Computed values

According to LDA, the (110) surface of TaNiAl$_2$ (P4/mmm) (slab thickness = 6.0 Å) has a work function φ of 4.67 eV.
According to r²SCAN+D3(BJ)+SOC, the (11-20) surface of PtPd3 (P-6m2) (4.1 Å film) has a work function φ of 4.82 eV.
According to PBEsol, the (10-10) surface of Hf6GaP2 (P-62m) (12.3 Å film) has a work function φ of 3.80 eV.
According to HSE06, the (11-20) surface of Ba2Pt (R-3m) (6.8 Å film) has a work function φ of 2.32 eV.
At the r²SCAN level, the (311) surface of L12 Fe$_3$Ge (slab thickness = 4.3 Å) (remark: doubtful: the cells may differ in a second way, such as a distortion that only some of them made, so their differences needn't come from the stated change) shows a work function φ of 4.46 eV.
At the HSE06 level, the (11-20) surface of Pt4Cu3Al3 (P3m1) (8.3 Å film) shows a work function φ of 4.56 eV.
According to LDA, the (101) surface of Ru$_4$PdSi$_5$ (P4/mmm) (slab thickness = 11.4 Å) has a work function φ of 5.06 eV.
At the HSE06 level, a (110)-oriented film of V$_2$MoMn (thickness ≈ 8 Å) shows a work function φ of 4.77 eV.
According to LDA, the (110) surface of RhAuCu2 (P4/mmm) (3.9 Å film) (remark: doubtful) has a work function φ of 5.38 eV.
According to r²SCAN, the (100) surface of CaPd$_4$Bi$_2$ (P4$_2$/mnm) (slab thickness = 4.0 Å) has a work function φ of 4.36 eV.
According to r²SCAN, the (110) surface of Ti$_3$TaNb (C2/m) (slab thickness = 6.4 Å) has a work function φ of 3.57 eV.
At the PBEsol level, a (110) film of Sc3RuAg2 (about 9 Å thick (on the ordered crystal's own axes)) shows a work function φ of 3.78 eV.
According to PBEsol, the (110) surface of Hf2CuGa (Fm-3m) (9.2 Å film) has a work function φ of 4.27 eV.
At the HSE06 level, the (100) surface of Mg$_3$ZnGa$_4$ (Immm) (slab thickness = 6.0 Å) shows a work function φ of 3.34 eV.
According to PBEsol, the (010) surface of MoCoNi2Si5 (Imm2) (5.7 Å film) has a work function φ of 4.74 eV.
At the LDA level, a two-dimensional (2D) nanosheet of HfSTe (P2/m) (2-layer) shows a work function φ of 5.26 eV.
At the r²SCAN+rVV10 level, the (10-10) surface of La3RuIn (P63/mmc) (6.5 Å film) shows a work function φ of 3.14 eV.
At the rVV10 level, a two-dimensional (2D) nanosheet of Mo$_2$ReSSe$_5$ (Cm) (thickness 1 layer) (remark: doubtful) shows a work function φ of 4.35 eV.
According to BEEF-vdW, a two-dimensional (2D) nanosheet of ScIn$_2$Se$_4$ (R$\bar{3}$m) (2-layer) has a work function φ of 4.43 eV.
At the r²SCAN level, the (001) surface of LiFePb$_2$O$_6$ (C2/c) (slab thickness = 8.5 Å) (remark: not the ground state) shows a work function φ of 5.70 eV.
According to MS-PBEl, the (100) surface of Ba$_2$O (P4/nmm) (slab thickness = 10.1 Å) has a work function φ of 2.04 eV.
At the HSE06 level, a (100) film of TaRuRhGe (about 8 Å thick) shows a work function φ of 4.59 eV.
At the HSE06 level, neutral $\mathrm{V_{Na}}$ in a sheet of Na$_2$HfI$_6$ (36-atom supercell) shows a work function φ of 7.14 eV.
At the r²SCAN level, the (110) surface of Ti$_2$VCN$_2$ (I4/mmm) (slab thickness = 8.3 Å) shows a work function φ of 3.28 eV.
At the r²SCAN level, the (100) surface of Zr$_2$Rh$_2$Ag (P4/mbm) (slab thickness = 3.7 Å) shows a work function φ of 3.91 eV.
At the BLYP level, a (0001)-oriented film of Mg$_6$Ir$_2$Rh (approximately 8 Å thick, indexed in the unit cell of the ordered structure) shows a work function φ of 2.88 eV.
At the r²SCAN level, the (010) surface of Mo$_2$AsS$_2$ (P2$_1$/m) (slab thickness = 7.9 Å) shows a work function φ of 4.54 eV.
At the LDA level, the (010) surface of Fe$_2$NiB (Pnma) (slab thickness = 9.8 Å) shows a work function φ of 3.71 eV.
According to PBEsol, the (010) surface of La$_2$PdCu (Amm2) (slab thickness = 3.9 Å) has a work function φ of 2.61 eV.
At the PBEsol level, the (0001) surface of MoZn$_3$ (P6$_3$/mmc) (slab thickness = 15.5 Å) shows a work function φ of 4.52 eV.
At the PBEsol level, the (100) surface of Fe$_5$O$_8$ (C2/m) (slab thickness = 9.5 Å) shows a work function φ of 4.37 eV.
According to r²SCAN, a (001)-oriented film of TiNiAl$_2$ (film thickness ~12 Å, plane indexed on the ordered lattice, Ag replacing the outermost Al atoms) has a work function φ of 4.13 eV.